Calculated properties

α-cristobalite SiO2(101) surface with 4.9 single silanol groups per nm², band of the bend of OH bonded to Si (mixed with the Si-O stretch of OH bonded to Si; motion of the slab's own bonds; 3 modes per cell) at the reacting site before the step O-H* + Hf(OMe)4 → O-Hf(OMe)3* + MeOH, 1.6 nm² cell; DFT (PBEsol) (remark: not checked against measurements; rough, from few k-points); in-plane infrared intensity Ix + Iy per cell: 330 km/mol